Computed values

| compound | symmetry | system | method | calculated minimum direct band gap [eV] |
|---|---|---|---|---|
| Mg2Se3O | P21 | on the lattice of Mg2S3O | GGA-PBEsol | 1.132 |